Computed values

monoclinic HfO2, Re substitutional on Hf (Re(Hf)), net spin 1 μB at charge -2 and 0 μB at charge -3, in a metastable form at charge -2; DD-r²SCAN + one-dimensional multiphonon theory with HSE06 coupling (remark: one charge is never the lowest (negative U); such values missed their lab check badly, and real capture can be far faster); direct multiphonon-emission cross section for conduction-band electron capture at room temperature, q = -2: 1.2e-18 cm²
Gd-doped polar orthorhombic Hf0.5Zr0.5O2 (Pca2₁) with Gd on 6.25% of cation sites and charge-compensating vacancies on 1.56% of O sites, (111) film at -1% biaxial strain, one quasi-random Hf15Zr15Gd2O63 cell, uniform polarization reversal with the polar and spacer layers swapping roles; HSE06 on r²SCAN+rVV10 geometries (remark: not checked against measurements); transition-state energy for polarization switching, relative to the initial polar state: 45.7 meV per formula unit
reaction AlH(N(CH3)2)* → Al(N(CH3)2)* + H* on Al-terminated Al3Ta(110); harmonic transition-state theory on optB88-vdW//rev-vdW-DF2 (remark: the same calculation in rev-vdW-DF2 missed its lab check on barriers); log10(k1/s⁻¹), forward step, T = 200 °C: 4.4; log10(k1/s⁻¹), forward step, T = 300 °C: 5.9; log10(k1/s⁻¹), forward step, T = 400 °C: 7.0
pristine TiN(100), reaction [C4H9O3P]H* + Ru(EtCp)2 → [C4H9O3P]Ru(EtCp)* + EtCpH (Ru(EtCp)2 = bis(ethylcyclopentadienyl)ruthenium) at a full inhibitor layer of butylphosphonic acid (bound by BuPO3H2 → PC4H10O3* + ½ H2; 5.6 per nm²), less one molecule per cell,, 1.78 nm² cell; r²SCAN+rVV10 (remark: not checked against measurements; from a constrained structure, not a true saddle); transition-state energy relative to the separated reactants: 6.17 eV; activation energy Ea referenced to the adsorbed state: 6.80 eV
YCI in C2/m, r2SCAN structure, axes b < a < c; PBEsol + Boltzmann transport with a constant mean free path (remark: the same calculation in r2SCAN missed its lab check; without dispersion, so weakly bound layers or chains may lie too far apart; so anisotropic that a polycrystal's value can lie far from the mean; numerically unsure, as it hardly conducts in one direction); orientation-averaged normal Hall coefficient at 295 K (low field, negative for n-type conduction): 25.8 ×10⁻¹⁰ m³/C
clean α-Al2O3(0001) surface with an adsorbed Sn_3 cluster, unreacted with the surface; rev-vdW-DF2 (remark: the same calculation in r2SCAN+rVV10 missed its lab check); energy of the heaped or upright form less the flat-lying form: 1.16 eV
bare W(110), reaction HfCl4 → HfCl3* + Cl* at a full inhibitor layer of isopropanol (bound by iPrOH → C3H7O* + ½ H2; 4.0 per nm²), less one molecule per cell,, 1.48 nm² cell; r²SCAN+rVV10 (remark: an unconfirmed saddle); transition-state Hf–Cl distance (reacting atoms): 2.89 Å; transition-state Cl–W distance (reacting atoms): 2.82 Å
gas-phase abstraction Ru(EtCp)(dmpd) + OH → Ru(cyclo[C(CH2CH2)CHCHCHCH])(dmpd) + H2O, dmpd: 2,4-dimethylpentadienyl; ωB97X-D3(BJ); d(C-H) for the reacting bond of reactant 1: 1.10 Å; C–H Mayer bond order in the first reactant (reacting bond): 0.97; Hirshfeld charge of Ru in the first reactant: 0.34 e; Hirshfeld charge of the reaction-site C atom in the first reactant: -0.12 e